First-principles data

compound  system  method  remark  relative energy at s = 0.38 Å [meV per 5-atom cell]  relative energy at s = 0.77 Å [meV per 5-atom cell]  relative energy at s = 1.15 Å [meV per 5-atom cell]  relative energy at s = 1.54 Å [meV per 5-atom cell]  relative energy at s = 1.92 Å [meV per 5-atom cell]  relative energy at s = 2.3 Å [meV per 5-atom cell]
1L In2SSe2 (α-In2Se3 prototype, bottom→top S-In-Se-In-Se)  coherent reversal at constant lattice from tetrahedral-bottom, octahedral-top, s = all-atom path length, polar form with tetrahedral site at bottom  r²SCAN+rVV10  not checked against measurements  5.8  17.3  24.3  18.0  -3.5  -24.1